Simulation summary

Rb₄CuAgP₂ (rubidium copper silver phosphide) (Cm) by DFT (PBEsol) -> calculated VBM–CBM gap 1.0 eV
AgSc2CSn (P4/mmm) by LAK -> calculated VBM–CBM gap 0.0 eV